Calculated properties

Within r²SCAN+U with independent particles and r²SCAN+U's gap, TiCrCaSrO$_{6}$ (Pc, no. 7) (gap: own, wavelength: 589, thickness: 500) is found to have a polarization anisotropy of the absorption onset of 0.20 eV, an absorption coefficient at 589 nm of 11.67 per μm, a theoretical maximum solar cell efficiency for a film 500 nm thick of 21.3 % and an independent-particle electronic dielectric constant of 6.97.

TiBaCs$_{2}$Se$_{5}$ (P2$_{1}$, no. 4) (gap: HSE06, wavelength: 589, thickness: 500) was studied in r²SCAN with independent particles and HSE06's gap, where its polarization anisotropy of the absorption onset equals 0.20 eV, its absorption coefficient at 589 nm equals 4.80 per μm, its theoretical maximum solar cell efficiency for a film 500 nm thick equals 25.0 % and its independent-particle electronic dielectric constant equals 6.27.

Within r²SCAN with independent particles and HSE06's gap, Y$_{2}$BaTe$_{4}$ (Pnma, no. 62) (gap: HSE06, wavelength: 589, thickness: 500) is found to have a polarization anisotropy of the absorption onset of 0.22 eV, an absorption coefficient at 589 nm of 0.71 per μm, a theoretical maximum solar cell efficiency for a film 500 nm thick of 13.9 % and an independent-particle electronic dielectric constant of 7.32.

Within r²SCAN with independent particles and HSE06's gap, NbSnO$_{3}$F (P2$_{1}$/c, no. 14) (gap: HSE06, wavelength: 589, thickness: 500) is found to have a polarization anisotropy of the absorption onset of 0.22 eV, an absorption coefficient at 589 nm of 0.00 per μm, a theoretical maximum solar cell efficiency for a film 500 nm thick of 3.9 %, an independent-particle electronic dielectric constant of 4.92 and an Abbe value of 13.1.

Within r²SCAN+rVV10 with independent particles and HSE06's gap, BaTlF$_{5}$ (P2$_{1}$2$_{1}$2$_{1}$, no. 19) (gap: HSE06, wavelength: 589, thickness: 500) is found to have a polarization anisotropy of the absorption onset of 0.34 eV, an absorption coefficient at 589 nm of 0.00 per μm, a theoretical maximum solar cell efficiency for a film 500 nm thick of 0.0 %, an independent-particle electronic dielectric constant of 2.78 and an Abbe value of 42.4.

Within r²SCAN with independent particles and HSE06's gap, Rb$_{4}$NaGeO$_{3}$N$_{2}$H$_{3}$ (P-1, no. 2) (gap: HSE06, wavelength: 589, thickness: 500) is found to have a polarization anisotropy of the absorption onset of 1.00 eV, an absorption coefficient at 589 nm of 0.00 per μm, a theoretical maximum solar cell efficiency for a film 500 nm thick of 1.4 %, an independent-particle electronic dielectric constant of 2.72 and an Abbe value of 25.4.

Within r²SCAN with independent particles and G0W0's gap, chalcopyrite InLiSe$_{2}$ (gap: G0W0, wavelength: 589, thickness: 500) is found to have a polarization anisotropy of the absorption onset of 0.07 eV, an absorption coefficient at 589 nm of 0.00 per μm, a theoretical maximum solar cell efficiency for a film 500 nm thick of 3.0 %, an independent-particle electronic dielectric constant of 5.02 and an Abbe value of 13.3.